Computed values

rev-vdW-DF2//r2SCAN+rVV10 run on α-cristobalite SiO₂(101) slab terminated by 4.9 single Si–OH groups per nm² of surface, etch step (*O)3SiF + H2O(g) + H2O(g) → (*O)2SiF(OH) + *OH + H2O(g) (H2O breaking the Si-O back bond, with a second H2O as the proton's relay), 1.63 nm² surface cell (remark: r2SCAN+rVV10 missed its lab check on barriers; a better way to the gas may need less) finished: overall barrier (largest rise from any state to a later one, desorption included) = 1.51 eV